DFT results

Calculations on tin substituting for tungsten (Sn_W) in 2H-tungsten(IV) sulfide with G0W0 from r2SCAN + r2SCAN+rVV10 relaxation energies (remark: not converged with the cell's size; not checked against measurements) yield a charge-state transition level (−/2−) referenced to the VBM of 1.12 eV.
With r2SCAN with HSE06 band edges, we obtain for Si on O's site in wurtzite ZnO (P63mc) (remark: an unsure finite-size correction; the host's gap may be too narrow) a charge-state transition level (4+/2+) referenced to the VBM of 1.65 eV and a charge-state transition level (4+/2+) under the CBM of 0.90 eV.
With DD-r2SCAN, we obtain for silicon substituting for aluminum (Si_Al) in theta-aluminum(III) oxide (C2/m) (ground-state structure at each charge state q) (remark: not checked against measurements) a charge-state transition level (+/−) referenced to the VBM of 7.61 eV, a ∂(ε(+1/-1) − E_VBM)/∂P of 16 meV/GPa and a pressure coefficient of the (+1/-1) transition level relative to the conduction band, as depth below the CBM of 29 meV/GPa.
With r2SCAN, we obtain for a single N-for-O substitution in an amorphous oxide with cation composition In:Ga:Zn = 3:2:1 (O site with Ga–O = 2.00 Å and In–O = 2.15, 2.17, 2.23 Å before defect formation) (remark: a learned potential made the glass; not checked against measurements, and a related check on crystals missed; one site in one model) a charge-state transition level (+/−) referenced to the VBM of 0.45 eV.
With dielectric-dependent range-separated hybrid r2SCAN, we obtain for free-standing 2H-MoS2 monolayer with an Fe interstitial inside the layer (remark: the same atoms are lower as another defect; such values missed their lab check) a charge-state transition level (2+/+) referenced to the VBM of -0.01 eV, a charge-state transition level (2+/+) under the CBM of 2.76 eV, a position of the +2/+1 defect transition level relative to E_vac of -6.67 eV, a charge-state transition level (+/0) referenced to the VBM of 1.48 eV, a donor ionization energy (+/0) of 1.27 eV and a position of the +1/0 defect transition level relative to E_vac of -5.18 eV.
With HISS, we obtain for a sodium interstitial (Na_i) in α-quartz silicon(IV) oxide (μ_tot(q = +1) = 0 μB, μ_tot(q = 0) = 1 μB) (remark: one charge is never the lowest (negative U); this method missed its lab check) a charge-state transition level (+/0) referenced to the VBM of 8.30 eV and a donor ionization energy (+/0) of 0.67 eV.
With HSE06, we obtain for a boron interstitial (B_i) in Al3N4Y (Cm) (ordered alloy) (remark: a charge may not be stable; a lower state may be missing; the host's gap may be too narrow; this method missed its lab check) a charge-state transition level (−/2−) referenced to the VBM of 3.67 eV and a charge-state transition level (−/2−) under the CBM of 0.07 eV.
With r2SCAN+rVV10 on r2SCAN geometries, we obtain for an added ruthenium atom in sp²-hybridized amorphous BN (averaged over the lowest-energy site in each cell) (remark: not checked against measurements; the glass is a bond-switching model) a charge-state transition level (+/0) referenced to the VBM of 0.90 eV and an acceptor ionization energy (0/−) of 1.67 eV.
Calculations on selenium substituting for nitrogen (Se_N) in α-trisilicon tetranitride (Wyckoff position 6c, coordinated by 3 Si at an average distance of 1.73 Å) with G0W0 from r2SCAN + r2SCAN relaxation energies (remark: the host's gap may be too narrow; not converged with the cell's size; not checked against measurements) yield a charge-state transition level (+/−) referenced to the VBM of 4.51 eV.
Calculations on O on N's site beside a vacancy of N in free-standing monolayer h-BN with HSE06 (remark: such values missed their lab check) yield a charge-state transition level (+/0) referenced to the VBM of 1.08 eV, a position of the +1/0 defect transition level relative to E_vac of -5.48 eV, an acceptor ionization energy (0/−) of 4.45 eV and a position of the 0/-1 defect transition level relative to E_vac of -2.12 eV.
With HSE06, we obtain for phosphorus substituting for oxygen (P_O) in alpha-quartz germanium(IV) oxide (P3121) (remark: a charge may not be stable; the host's gap may be too narrow; not checked against measurements) a charge-state transition level (4+/3+) referenced to the VBM of 1.48 eV and a charge-state transition level (4+/3+) under the CBM of 4.37 eV.
Calculations on cadmium substituting for zirconium (Cd_Zr) in ZrO2 (zirconium(IV) oxide) (Pca21) with HSE06 (remark: the host's gap may be too narrow) yield a charge-state transition level (0/2−) referenced to the VBM of 1.21 eV and a charge-state transition level (0/2−) under the CBM of 4.32 eV.
With HSE06, we obtain for a vacancy of S beside a vacancy of S across the layer in free-standing monolayer GeS (puckered) (remark: such values missed their lab check) a charge-state transition level (+/0) referenced to the VBM of 0.45 eV, a donor ionization energy (+/0) of 2.01 eV, a position of the +1/0 defect transition level relative to E_vac of -5.14 eV, an acceptor ionization energy (0/−) of 1.86 eV, a charge-state transition level (0/−) under the CBM of 0.59 eV and a position of the 0/-1 defect transition level relative to E_vac of -3.73 eV.
With HSE06, we obtain for Sn_S in free-standing monolayer penta-PdS2 (remark: such values missed their lab check) a charge-state transition level (+/0) referenced to the VBM of -0.25 eV, a donor ionization energy (+/0) of 2.44 eV, a position of the +1/0 defect transition level relative to E_vac of -6.45 eV, an acceptor ionization energy (0/−) of 1.82 eV, a charge-state transition level (0/−) under the CBM of 0.37 eV and a position of the 0/-1 defect transition level relative to E_vac of -4.38 eV.
With r2SCAN with HSE06 band edges, we obtain for silicon substituting for oxygen (Si_O) in cubic yttrium sesquioxide (remark: an unsure finite-size correction; a charge may not be stable; the host's gap may be too narrow; the carriers probably lie mostly on the host's atoms) a charge-state transition level (5+/4+) referenced to the VBM of 2.08 eV and a charge-state transition level (5+/4+) under the CBM of 3.57 eV.
With HSE06, we obtain for Fe on Si's site in diamond cubic Si (Fd-3m) (in its lowest form at each charge) (remark: the spin is unsure) a charge-state transition level (+/0) referenced to the VBM of 0.10 eV, a ∂(ε(+1/0) − E_VBM)/∂P of 2 meV/GPa and a pressure coefficient of the (+1/0) transition level relative to the conduction band, as depth below the CBM of -20 meV/GPa. When Si (Fd-3m) is measured, the defect level above the valence band is 0.4 eV (for Fe, donor, heat-treatment centre attributed mostly to Fe).
Calculations on a silicon interstitial (Si_i) in YAG (yttrium aluminium garnet) with DD-RSH-CAM (remark: a lower state may be missing; the host's gap may be too wide; this method missed its lab check) yield a charge-state transition level (4+/2+) referenced to the VBM of 5.08 eV, a charge-state transition level (4+/2+) under the CBM of 3.01 eV, a charge-state transition level (2+/0) referenced to the VBM of 6.37 eV and a charge-state transition level (2+/0) under the CBM of 1.72 eV.
With HSE06, we obtain for Si on S's site in free-standing monolayer 1T-SnS2 (remark: the same atoms are lower as another defect; such values missed their lab check) an acceptor ionization energy (0/−) of 2.24 eV, a charge-state transition level (0/−) under the CBM of 0.28 eV and a position of the 0/-1 defect transition level relative to E_vac of -5.20 eV.
Calculations on arsenic substituting for tungsten (As_W) in 2H-tungsten(IV) selenide with HSE06 (remark: this method missed its lab check) yield an acceptor ionization energy (0/−) of 0.56 eV and a charge-state transition level (0/−) under the CBM of 0.95 eV.
With HSEsol, we obtain for gallium substituting for tin (Ga_Sn) in rutile tin(IV) oxide (P42/mnm) (ground-state structure at each charge state q) (remark: not checked against measurements) a charge-state transition level (+/0) referenced to the VBM of 0.27 eV, a ∂(ε(+1/0) − E_VBM)/∂P of -8 meV/GPa and a pressure coefficient of the (+1/0) transition level relative to the conduction band, as depth below the CBM of 61 meV/GPa.
Calculations on a manganese interstitial (Mn_i) in zincblende GeSi (F-43m) (ordered alloy, lowest-energy configuration for each charge state) with r2SCAN (remark: not checked against measurements) yield a charge-state transition level (2+/+) referenced to the VBM of 0.05 eV, a ∂(ε(+2/+1) − E_VBM)/∂P of -24 meV/GPa and a pressure coefficient of the (+2/+1) transition level relative to the conduction band, as depth below the CBM of 6 meV/GPa.
Calculations on the vacancy–indium complex (V_Ga–In_Ga) in β-gallium sesquioxide (ground-state structure at each charge state q) with r2SCAN (remark: not checked against measurements) yield a charge-state transition level (−/2−) referenced to the VBM of 1.23 eV, a ∂(ε(-1/-2) − E_VBM)/∂P of 16 meV/GPa and a pressure coefficient of the (-1/-2) transition level relative to the conduction band, as depth below the CBM of 29 meV/GPa.
With DD-RSH-CAM, we obtain for gallium substituting for lead (Ga_Pb) in tetragonal lead(II) titanate (P4mm) (remark: this method missed its lab check) a charge-state transition level (+/−) referenced to the VBM of 2.61 eV and a charge-state transition level (+/−) under the CBM of 1.27 eV.
With rev-vdW-DF2, we obtain for free-standing single layer of 1T-SnSe2 with one adsorbed aluminum atom (remark: the same atoms are lower as another defect; such values missed their lab check) a charge-state transition level (2+/+) referenced to the VBM of -0.79 eV, a charge-state transition level (2+/+) under the CBM of 1.50 eV and a position of the +2/+1 defect transition level relative to E_vac of -6.96 eV.